Computed values

triclinic GaBr2I (P-1), at 2 GPa; HSE06+D3; lowest optical phonon at the zone centre (negative if imaginary): 37.13 cm⁻¹
tetragonal CsRb2MnO4 (I-4); WC; largest spin moment on one atom: 1.563 μB